compound, space group, case, functional, remark, surface energy [J/m²]
K3F2Br, Immm, "(100) surface, 6.4 Å film", DFT (r2SCAN), -, 0.3
(1 0 0) tetragonal PdSrSb surface, No. 109, film 9.0 angstroms in thickness, SevenNet-l3i5 (machine-learned potential), -, 0.6
(101̄1) rhombohedral Sn₄Ir₃ surface, No. 166, film 10.7 angstroms in thickness, hybrid DFT (HSE06), doubtful: it includes the strain energy of another functional's geometry, 1.1
(1 0 0) orthorhombic yttrium orthotantalate surface, No. 31, film 7.1 angstroms in thickness, hybrid DFT (HSE06), -, 0.8
(112̄0) trigonal AgPd₂Mg₇ surface, No. 156, film 4.6 angstroms in thickness, DFT (PBEsol), -, 0.8
(1 1 0) cubic PdScLiGe surface, No. 216, film 4.4 angstroms in thickness, DFT (PBEsol), -, 1.3
(101̄0) trigonal Al₂GaP₃ surface, No. 157, film 11.6 angstroms in thickness, HSEsol, doubtful: it includes the strain energy of another functional's geometry, 0.9
Sc2NS, P63/mmc, "(11-20) surface, 5.0 Å film", optPBE-vdW, doubtful: it includes the strain energy of another functional's geometry, 1.8